Simulation summary

## amorphous SiO2 with 4.1 Si-CH3 per nm², Cl atom (bonded to Al; one of 3 alike) of intact adsorbed AlCl3, coverage 0.69 per nm²
HSE06 ΔSCF on r2SCAN+rVV10 geometries results
remark: not checked against measurements; one small patch, and a learned potential made the glass
EB(Cl 2p3/2) − EB(Cl 2p3/2, Cl bonded to Al in AlCl3 gas): -2.61 eV